Calculated properties

r2SCAN+rVV10 run on β-Si3N4(0001) surface terminated with 6.0 NH2 and 6.0 NH per nm², band of the bend of NH bonded to two Si (2 modes per cell) at the reacting site before the step N-H* + Si(nPr)Cl3 → N-Si(nPr)Cl2* + HCl, 1.5 nm² surface cell (remark: not checked against measurements) finished: out-of-plane IR intensity per cell = 24 km/mol
r2SCAN+rVV10 run on α-cristobalite SiO2(101) with a single-silanol density of 4.9 nm⁻², band of the symmetric Ru-C stretch of CH bonded to two C and Ru (mixed with the skeletal bend at Ru bonded to seven C and O; one mode per cell) at the reacting site before the step O-Ru(C5H5)(CO)2* + H2O → O-Ru(OH)(CO)2* + CpH (earlier: RuCpEt(CO)2 binds at O-H and loses Et as C2H6), 1.6 nm² surface cell (remark: not checked against measurements; less sure, as it couples to atoms that were held) finished: out-of-plane IR intensity per cell = 2.7 km/mol
r2SCAN+rVV10 run on otherwise hydrogen-terminated Si(111) surface, band of the scissor of SiH2 bonded to Cl and Si (one mode per cell) at the reacting site after the step SiH2Cl2(g) → SiH2Cl* + Cl* (at two neighbouring top atoms (bare Si and bare Si)), 1.2 nm² surface cell (remark: not checked against measurements; the product may have lower forms) finished: out-of-plane IR intensity per cell = 12 km/mol
rev-vdW-DF2 run on monoclinic HfO2(001) after amination, bearing bridging NH2 at 3.8 nm⁻² and bridging OH at 3.8 nm⁻², band of the umbrella of CH3 bonded to Si (3 modes per cell) at the reacting site after the step N-H* + SiMe3(NMe2) → N-SiMe3* + HNMe2, 1.1 nm² surface cell (remark: not checked against measurements; the product may have lower forms) finished: out-of-plane IR intensity per cell = 11 km/mol
DFT (PBEsol) run on Ru(0001) surface with a (2×2) overlayer of O in hcp hollows at 0.25 ML coverage, band of the bend of CH bonded to two C and Pt (mixed with the C-C stretch of CH bonded to two C and Pt; the 3rd highest in wavenumber of 7 such; 2 modes per cell) at the reacting site after the step Pt(MeCp)Me3 → Pt(MeCp)Me2* + Me*, 1.0 nm² surface cell (remark: not checked against measurements; the product may have lower forms) finished: out-of-plane IR intensity per cell = 0.7 km/mol
DFT (PBEsol) run on hydroxylated α-Al2O3(0001) (15.3 bridging OH/nm²), band of the O-H stretch of hydrogen-bonded OH bonded to two Al (the higher in wavenumber of 2 such; one mode per cell) at the reacting site after the step O-H* + (O)2MoF4* → (O)3MoF3* + HF (earlier: MoF6 binds at O-H and loses F as HF, then the grafted group loses F as HF to another O-H), 1.4 nm² surface cell (remark: not checked against measurements; the product may have lower forms) finished: out-of-plane IR intensity per cell = 0.0 km/mol